Simulation summary

orthorhombic MoW2ZrS6Te2 (space group Imm2) by rev-vdW-DF2 => density of states within about 0.4 eV of the Fermi energy 0.442 states/eV per atom
cubic Ir2ZnGa (space group Fm-3m), substitutional cadmium on the gallium site, 1 in 8 by r2SCAN => substitution energy E_sub 2.0 eV
tetragonal FeCo4Ni4 (001) (space group I4/mmm), 6.9 Å film by HSE06 => calculated band gap Eg 0.0 eV
Al7As4Sb3 (space group Cm), neutral As-on-Sb antisite (site 3 of 3), 28-atom cell, from the pure elements by rSCAN (remark: doubtful: it includes the strain energy of another functional's geometry) => defect formation enthalpy ΔHf -0.7 eV
cubic VAl12 (space group Im-3), neutral aluminum vacancy defect, 52-atom cell by r2SCAN => average outward relaxation of the first-neighbor shell around the defect -0.012 Å, maximum host-atom displacement 0.112 Å
monoclinic La2Pt2Ge3 (space group P2_1/m), substitutional gallium on the germanium site (3-fold site), 1 in 12 by r2SCAN => density of states within about 0.4 eV of the Fermi energy 0.412 states/eV per atom
InGaP2 (space group P3m1), (11-20) surface, 8.0 Å film by r2SCAN => mean NN distance 2.379 Å, film thickness (nucleus to nucleus) 6.662 Å, separation of the closest pair of atoms 2.300 Å
cubic Ti2Co6B (space group Fm-3m) by r2SCAN (remark: doubtful) => net spin moment 0.3 Bohr magnetons per atom
CaGe2O5 (space group P-1), Mn substituting for Ge (site 3 of 3), 1 in 8 by HSE06 => substitution energy E_sub 1.6 eV
TiNi2Sn (space group Fm-3m), Sb substituting for Sn, 1 in 8 by HISS => density of states within about 0.4 eV of the Fermi energy 0.325 states/eV per atom
Ca2IrZn6 (space group P-3m1) by vdW-DF-C09 (remark: doubtful) => density of states within about 0.2 eV of the Fermi energy 0.339 states/eV per atom
orthorhombic Mg3Y2Co2 (space group Cmmm) by PBEsol => density of states within about 0.2 eV of the Fermi energy 0.740 states/eV per atom
hexagonal In2TaNbN4 (space group P-6m2), substitutional carbon on the nitrogen site (next to 3 In and 3 Nb), 25% C by rev-vdW-DF2 => density of states within about 0.4 eV of the Fermi energy 0.369 states/eV per atom
orthorhombic Gd2Te3 (001) (space group Pnma), 11.6 Å film by PBEsol => surface energy per unit area 0.8 J/m²
Sr5As3 (space group P63/mcm), Ca substituting for Sr (3-fold site), 1 in 20 by PBEsol => density of states within about 0.4 eV of the Fermi energy 0.269 states/eV per atom
tetragonal W2Ag2CuAl3 (space group P4mm), neutral copper antisite on the tungsten site (next to 4 Ag and 8 Al), 32-atom cell, from the pure elements by LDA (remark: doubtful: it includes the strain energy of another functional's geometry) => defect formation enthalpy ΔHf -0.8 eV
tetragonal Ba2AgZn4Ge3 (space group P-4m2), neutral zinc vacancy defect (site 2 of 3), 40-atom cell, from the pure elements by r2SCAN => defect formation enthalpy ΔHf 0.8 eV
monoclinic InGa2AlS6 (001) (space group C2/c), 6.2 Å film by r2SCAN => ionization potential (IP) 6.6 eV
tetragonal Pb4CdS5 (001) (space group I4/m), 11.7 Å film by HSE06 => electron affinity χ 2.7 eV
triclinic HfTiZr2Se2Te6 (space group P1) by HSE06+D3(BJ) (remark: doubtful: it includes the strain energy of another functional's geometry) => enthalpy of formation -1.1 eV/atom
Ca3MnGa3Ge2, thin (10-10)-oriented layer, about 12 Å thick (on the ordered crystal's own axes), with Y for the outermost Ca by PBEsol => net spin moment 0.4 Bohr magnetons per atom
MgY4In3 (space group I4/mmm), (100) surface, 7.9 Å film by N12 (remark: doubtful: it includes the strain energy of another functional's geometry) => surface energy per unit area 1.1 J/m²
orthorhombic InS (space group Pnnm), substitutional silicon on the indium site, 1 in 16 by r2SCAN => lattice parameter a 4.655 Å, b-axis length 10.69 Å, c-axis length 3.930 Å, ⟨d⟩ from the doped site to its 4 NNs 2.411 Å, relative change in volume per atom -1.466 %
trigonal WMoCr (space group P3m1), neutral tungsten vacancy defect (14-fold site), 36-atom cell, from the pure elements by r2SCAN => defect formation enthalpy ΔHf 3.9 eV